Simulation summary

- V₂MoSi (P4₂/mmc, No. 131): rev-vdW-DF2 (remark: doubtful: it includes the strain energy of another functional's geometry) ΔE_f -0.4 eV/atom
- rock salt ThC, O substituting for C, 1 in 16: PBEsol mean density of states in a window of roughly ±0.4 eV centred on E_F 0.521 states/eV per atom
- Cd3S2Se (Immm), neutral S vacancy, 30-atom cell: r2SCAN average nearest-neighbor outward relaxation at the defect site 0.181 Å, maximum atomic displacement in the host lattice 0.213 Å
- CaMg₆Zn₆(10-11) (P6/mmm, No. 191), 4.2 Å film: GAM (remark: doubtful: it includes the strain energy of another functional's geometry) surface energy 1.1 J/m2
- chalcopyrite CuAlS2 (I-42d), Mo substituting for Cu, 1 in 8: HSE06 theoretical maximum gap around the Fermi energy 1.630 eV, theoretical highest occupied to lowest unoccupied eigenvalue gap 1.630 eV, total magnetic moment per cell 5 μB, max. atomic spin moment m_s 3.098 μB; vs experimental value: undoped CuAlS2 (chalcopyrite, I-42d): band gap 3.5 eV (298 K)
- Ru₄Ir₅Co₃ (P3m1, No. 156): MS-PBEl (remark: doubtful: it includes the strain energy of another functional's geometry) ΔE_f 0.1 eV/atom
- AcCN₂F(010) (P2₁/m, No. 11), 12.3 Å film: mBEEF ionization potential 5.0 eV
- Cu2InSn (Pmmn), (001) surface, 7.1 Å film: HSE06 theoretical bandgap energy 0.0 eV
- Y₃Co₇Si₂ (C2/m, No. 12), Al substituting for Si, 1 in 6: PBEsol (remark: doubtful: it relaxed to a cell whose proportions differ from the given one's by over 8%) substitution energy E_sub 1.0 eV
- BaSbAsP (Cm, No. 8): SCAN theoretical bandgap energy 0.4 eV
- ordered MgGa₄.₅Al₀.₅ (P4/mmm, No. 123), Zn substituting for Ga (site 1 of 4), 1 in 18: optB86b-vdW mean density of states in a window of roughly ±0.4 eV centred on E_F 0.366 states/eV per atom
- Zr₃O(10-10) (R-3c, No. 167), 4.8 Å film: HSE06 (remark: doubtful: it includes the strain energy of another functional's geometry) surface energy 1.9 J/m2
- CsGdCdSe₃ (Cmcm, No. 63): PBEsol+SOC (remark: doubtful) max. atomic spin moment m_s 6.715 μB, highest atom-resolved orbital moment m_L in absolute value 0.046 μB
- As4Te3S3 (Cm): r2SCAN+D3(BJ) ΔE_f -0.1 eV/atom
- inverse trirutile Cr₂TeO₆(001), 4.6 Å film: r2SCAN magnetic moment per atom 0.7 μB/atom
- ordered ScSe₀.₅S₀.₅(11-20) (R3m, No. 160), 7.3 Å film: PBEsol surface energy 1.2 J/m2
- NiAuSn₃(100) (P2₁/c, No. 14), 13.1 Å film: HISS theoretical bandgap energy 0.0 eV
- L12 TiAl₃ (Pm-3m, No. 221): r2SCAN+rVV10 mean density of states in a window of roughly ±0.4 eV centred on E_F 0.513 states/eV per atom
- Pt₃Al (I4/mcm, No. 140), Ru substituting for Al, 1 in 8: r2SCAN mean density of states in a window of roughly ±0.4 eV centred on E_F 0.598 states/eV per atom, spin polarization near the Fermi level 7.67 %, total magnetic moment per cell 4.482 μB, max. atomic spin moment m_s 2.379 μB
- LaTaGe (P4/nmm, No. 129), Ga substituting for Ge, 1 in 8: rev-vdW-DF2 mean density of states in a window of roughly ±0.4 eV centred on E_F 0.810 states/eV per atom
- BaCu₂Se₂(11-20) (P-3m1, No. 164), 10.4 Å film: HISS+SOC CBM depth below vacuum 2.0 eV
- D019 Ti₃In, Sc substituting for Ti, 1 in 18: HSE06 mean density of states in a window of roughly ±0.4 eV centred on E_F 0.760 states/eV per atom
- Hf₃Zr₃CoAlIn (P-6, No. 174): r2SCAN ΔE_f -0.3 eV/atom
- NbV₂Ru₆Zn₃ (Immm, No. 71): AM05 mean density of states in a window of roughly ±0.4 eV centred on E_F 0.832 states/eV per atom